Q: What does r2SCAN+rVV10 shifted to the HSE06 gap give for BaAg2SiTeS3 (Cm)?
A: The calculated onset energy in excess of the band gap E_g is 1.02 eV, the photon energy at which the direct absorption coefficient reaches 10 μm⁻¹ is 3.33 eV, the direct contribution to the absorption coefficient at 589 nm is 0.00 per μm and the ideal PCE at 0.5 μm absorber thickness (direct transitions only) is 5.0 %.

Q: What does DFT (r2SCAN) give for La₂Ru₃ (Cmce, no. 64)?
A: The average imaginary part of the interband relative permittivity (800–2500 nm) is 44.

Task: estimate the r2SCAN+rVV10 result for Y6Bi2SbSe3 (C2/m).
Answer: N_4d(E_F) of Y in states/(eV·Y atom) 0.65, N_6s(E_F) of Bi in states/(eV·Bi atom) 0.005, N_6p(E_F) of Bi in states/(eV·Bi atom) 0.14, N_5s(E_F) of Sb in states/(eV·Sb atom) 0.005, N_5p(E_F) of Sb in states/(eV·Sb atom) 0.11 and N_4p(E_F) of Se in states/(eV·Se atom) 0.061

Task: estimate the DFT (r2SCAN) result for VNi₉In₂ (P4/mmm, no. 123).
Answer: d ln μ/d ln V of the magnetic moment μ 2.22 and bulk modulus (K) 192 GPa

Q: What does r2SCAN shifted to the HSE06 gap give for NaCrTiS₄ (Cm, no. 8)?
A: The refractive index for 589 nm light polarised parallel to the b-axis is 2.24, the index of refraction at 589 nm approximately perpendicular to the bc-plane is 2.77 and the RI at 589 nm (3° from the c axis) is 3.75.

Q: What does DFT (r2SCAN) give for Sc₂PtAs (Amm2, no. 38)?
A: The formation energy from the elements is -1.36 eV per atom.

Q: What does DFT (r2SCAN) give for La3Ni2Sn4 (C2/m)?
A: The V_zz(Ni) is 0.80 ×10²¹ V/m², the η of the EFG at Ni is 0.96, the absolute value of the nuclear quadrupole coupling constant of nickel is 3.13 MHz and the highest nuclear quadrupole resonance frequency of nickel is 1.79 MHz.

Task: estimate the DFT (r2SCAN) result for BaAg₂Au₉ (R3̄m, no. 166).
Answer: V_zz(Ba) 6.18 ×10²¹ V/m², η of the EFG at Ba 0.00, absolute value of the nuclear quadrupole coupling constant of barium 35.3 MHz, highest nuclear quadrupole resonance frequency of barium 17.6 MHz, V_zz(Ag) -1.38 ×10²¹ V/m² and η of the EFG at Ag 0.00

Q: What does DFT (r2SCAN) give for La₄AgAu₃ (Pmm2, no. 25)?
A: The CIE 1976 lightness is 81, the redness (a*) is 2, the b* is 16 and the chroma C* is 16.

Task: estimate the r2SCAN+rVV10 result for bismuth diselenide (C2/m, no. 12).
Answer: intralayer electron effective mass 0.19 mₑ, electron DOS effective mass 0.22 mₑ, conduction band effective density of states N_c at 300 K 2.5e+18 per cm³, splitting between the lowest and second-lowest conduction bands 1.14 eV, hole mass 0.61 mₑ and in-plane m_h* 0.46 mₑ

Task: estimate the DFT (r2SCAN) result for Ca₆Au₅Sn (Immm, no. 71).
Answer: 5d-projected electron count per Au site in the occupied bands 9.8, Au 5d-band center vs. E_F (occupied states) -4.59 eV, 5s-projected electron count per Sn site in the occupied bands 1.7, Sn 5s-band center vs. E_F (occupied states) -7.08 eV, 5p-projected electron count per Sn site in the occupied bands 4.1 and Sn 5p-band center vs. E_F (occupied states) -1.60 eV

Task: estimate the DFT (r2SCAN) result for orthorhombic zirconium tungsten phosphate.
Answer: cohesive energy per atom with spin-orbit coupling (SOC) 6.41 eV per atom

Q: What does DFT (r2SCAN) give for scandium trialuminide (I4/mmm, no. 139)?
A: The ω_p is 4.77 eV, the v_F,rms is 6.00 ×10⁵ m/s, the interconnect figure of merit ρλ is 13.6 ×10⁻¹⁶ Ω m², the lowest Drude plasma frequency is 4.57 eV, the ω_p,max is 4.87 eV and the resistivity–mean free path product along the best axis is 13.0 ×10⁻¹⁶ Ω m².

Task: estimate the r2SCAN + SOC result for ZnSc₂S₄ (Pnma, no. 62).
Answer: SO split-off energy 0.088 eV, spin splitting of the valence band 0.00 meV, valence-band spin-splitting strength α_v 0.00 eV Å, spin-orbit-induced spin splitting in the conduction band 0.00 meV and conduction-band spin-splitting coefficient α 0.00 eV Å

Task: estimate the DFT (r2SCAN) result for La5Ru3Ga2 (I213).
Answer: mean Bader charge on lanthanum atoms 1.10 e, mean Bader charge on ruthenium atoms -1.53 e and mean Bader charge on gallium atoms -0.47 e

Q: What does r2SCAN+rVV10 give for C12H12N2O4 (P-1)?
A: The bulk modulus B is 21 GPa.

Task: estimate the DFT (r2SCAN) result for SrLaGe₄ (I4̄m2, no. 119).
Answer: bulk modulus B 59 GPa

Task: estimate the DFT (r2SCAN) result for CuAg₂Au₈ (C2/m, no. 12).
Answer: average Bader volume per Cu atom 11.6 Å^3, average Bader volume per Ag atom 15.4 Å^3 and average Bader volume per Au atom 18.1 Å^3

Q: What does r2SCAN+rVV10 give for C₆H₁₄Ge₃N₂O₆ (P2₁2₁2, no. 18)?
A: The mean Bader charge on nitrogen atoms is -1.18 e, the mean Bader charge on hydrogen atoms is 0.13 e, the mean Bader charge on germanium atoms is 2.51 e, the mean Bader charge on carbon atoms is 0.13 e and the mean Bader charge on oxygen atoms is -1.30 e.

Q: What does DFT (r2SCAN) give for Ba5Pd2Sb (I4/mcm)?
A: The 5p-projected electron count per Sb site in the occupied bands is 4.9 and the Sb 5p-band center vs. E_F (occupied states) is -2.22 eV.

Q: What does DFT (r2SCAN) give for La₃Pd₂Pt₇ (R3̄m, no. 166)?
A: The calculated E_g is 0.00 eV.

Task: estimate the DFT (r2SCAN) result for La₃HfP₄ (Cmmm, no. 65).
Answer: CIE 1976 lightness 66, redness (a*) -1, b* -1 and chroma C* 1

Task: estimate the DFT (r2SCAN) result for Mg₁₆HfAl₁₂ (R3m, no. 160).
Answer: N_5d(E_F) of Hf in states/(eV·Hf atom) 1.13 and N_3p(E_F) of Al in states/(eV·Al atom) 0.30

Q: What does DFT (r2SCAN) give for the 151Eu Mössbauer parameters of C15 EuIr₂?
A: The δ(Eu) relative to EuF₃ is -3.7 mm/s and the nuclear quadrupole coupling constant of europium is 0.00 mm/s.